First-principles data

monoclinic Al7InN8 (Cm, #8), Mg on the In site, chemically ordered alloy by DD-RSH-CAM -> nearest-neighbour Mg–N distance, charge state +1 1.97 Å, off-center displacement of Mg (charge state +1) 0.04 Å